DFT results

revTPSS run on Sn7NbIr4 (#227), two widely spaced dopants (remark: doubtful: it includes the strain energy of another functional's geometry) finished: E(pair) − E(isolated defects) = 0.291 eV
r2SCAN+rVV10+SOC run on Au2Zn13Cd3Se12Te6 (#1), two widely spaced dopants (remark: doubtful: it includes the strain energy of another functional's geometry) finished: E(pair) − E(isolated defects) = 0.057 eV
optB88-vdW run on Ru17Zr (#187), two widely spaced dopants (remark: doubtful: it includes the strain energy of another functional's geometry) finished: E(pair) − E(isolated defects) = 0.162 eV
LDA run on V4O9N (P1), middle pair (remark: doubtful: it includes the strain energy of another functional's geometry) finished: E(pair) − E(isolated defects) = -4.062 eV
PBE0 run on FeGe5N6O3 (#1), pair in the close arrangement (remark: doubtful: it includes the strain energy of another functional's geometry) finished: E(pair) − E(isolated defects) = -0.395 eV
rVV10 run on In2Ga6AsSe7 (P1), middle pair (remark: doubtful: the reference from which the result counts may be unsound) finished: E(pair) − E(isolated defects) = 0.019 eV
TM run on Cd8PS5Te2 (#111), two widely spaced dopants (remark: doubtful: it includes the strain energy of another functional's geometry) finished: E(pair) − E(isolated defects) = 0.095 eV
r2SCAN+D4 run on Li2H2Zn2C2SeO7 (#8), two widely spaced dopants finished: E(pair) − E(isolated defects) = -0.281 eV
PBEsol run on Na2ZrGe2SO6 (P-1), middle pair finished: E(pair) − E(isolated defects) = -0.580 eV
r2SCAN+D3(BJ)+SOC run on K2Cu4Nb2TeSe7 (Cm), far pair (remark: doubtful: it includes the strain energy of another functional's geometry) finished: E(pair) − E(isolated defects) = 0.004 eV
r2SCAN+D3(BJ) run on Sc7TaPt2Pd4Zn2 (Cm), close pair (remark: doubtful: the cells may differ in a second way, such as a distortion that only some of them made, so their differences needn't come from the stated change) finished: E(pair) − E(isolated defects) = -0.244 eV
SG4 run on ZnBa2Si2SO6 (#1), two widely spaced dopants (remark: doubtful: it includes the strain energy of another functional's geometry) finished: E(pair) − E(isolated defects) = 0.499 eV
r2SCAN+rVV10 run on Li8PbNa7S8 (#8), intermediate pair finished: E(pair) − E(isolated defects) = -0.763 eV
r²SCAN run on Pb19Sn2S15Se6 (#8), two widely spaced dopants (remark: doubtful: it includes the strain energy of another functional's geometry) finished: E(pair) − E(isolated defects) = -0.012 eV
MACE-MPA-0 (machine-learned potential) run on MgIn8Se7 (#156), two widely spaced dopants (remark: doubtful: it includes the strain energy of another functional's geometry) finished: E(pair) − E(isolated defects) = -0.712 eV
HSE06 run on Al5In6GeP10Sb2 (#8), pair in the close arrangement (remark: doubtful: it includes the strain energy of another functional's geometry) finished: E(pair) − E(isolated defects) = 0.038 eV
LDA run on Bi2CN17 (#1), intermediate pair (remark: doubtful: it includes the strain energy of another functional's geometry) finished: E(pair) − E(isolated defects) = -0.923 eV
PBEsol run on Pb2Ga13As12Sb3 (#8), two widely spaced dopants finished: E(pair) − E(isolated defects) = 0.210 eV
PET-OMat-S (machine-learned potential) run on FeIn7Pt4 (#227), two widely spaced dopants finished: E(pair) − E(isolated defects) = 0.413 eV
PBEsol run on Yb9Si13Ge2 (#146), two widely spaced dopants finished: E(pair) − E(isolated defects) = 0.010 eV
LDA run on Cu4Ag4PO5 (#13), intermediate pair (remark: doubtful: it includes the strain energy of another functional's geometry) finished: E(pair) − E(isolated defects) = 0.912 eV
r2SCAN+SOC run on Au2Ni10SrB6 (#1), pair in the close arrangement (remark: doubtful: it includes the strain energy of another functional's geometry) finished: E(pair) − E(isolated defects) = -0.077 eV
r2SCAN+D3(BJ)-ATM run on PdSi7O16 (#1), two widely spaced dopants (remark: doubtful: it includes the strain energy of another functional's geometry) finished: E(pair) − E(isolated defects) = -0.299 eV
r2SCAN+SOC run on Ir11PdTa4 (#123), intermediate pair (remark: doubtful: it includes the strain energy of another functional's geometry) finished: E(pair) − E(isolated defects) = 0.076 eV